Computed values

| Crystal | Space group | System | Method | Remark | Hf-177 isotropic HFCC [MHz] | ¹⁷⁷Hf dipolar HFC A_dip (A∥ = A_iso + 2A_dip) [MHz] |
|---|---|---|---|---|---|---|
| monoclinic HfO2 | P21/c | Mg on Hf's site next to Ti on Hf's site, charge -1, spin 1/2, about C1 symmetry, nucleus: Hf with 7 O at 2.05 to 2.23 Å, 2.23 Å from the atom with the most spin | DD-PBE0 on HSE06 geometries | this charge is never the stable one; the isotropic part lacks core polarization | -16.8 | -0.55 |